DFT results

1. clean (0001) surface of β-Si3N4, surface Si atom (bonded to H and 3 N; 0.3 Å below the adsorbate-free surface's top heavy atom) beside intact adsorbed SiHMe3, areal coverage of 0.67 per square nanometer: HSE06 ΔSCF on r2SCAN+rVV10 geometries (remark: its lab check passed, but had no case like this; the surface is metastable, as it has a lower form; at best metastable, as a reacted form is lower) Si 2p3/2 core ionization energy (relative to the vacuum level of the surface with no adsorbate, calibrated using one experimental peak) 106.95 eV, Si 2p3/2 relative binding energy (substrate line set to zero) 0.14 eV